DFT results

amorphous WO3 (a proxy for native W oxide) versus amorphous SiO2 at OH surface densities of 4.1 and 4.1 nm⁻² respectively, initial uptake of bis(acetylacetonato)dicarbonylruthenium with no inhibitor, precursor at 10 Pa by transition-state theory on optB88-vdW//r2SCAN+rVV10 (no better than guessing on published processes) (remark: r2SCAN+rVV10 missed its lab check on sticking probabilities; first steps on ideal surfaces, not a film's selectivity; one patch of a glass that a learned potential made; the slab has a lower form; this approach missed its lab check on selectivity; uptake on SiO2 is rough; uptake on oxidised W may be too high) -> log10 of the uptake rate on oxidised W over that on SiO2 (250 °C) 6.8, log10 of the uptake rate on oxidised W over that on SiO2 (350 °C) 5.1